Crystal & Symmetry & Theory & E$_f$ [eV/atom] \\
\hline
SnPb2SeTe2 & P-3m1 & r2SCAN meta-GGA & -0.5 \\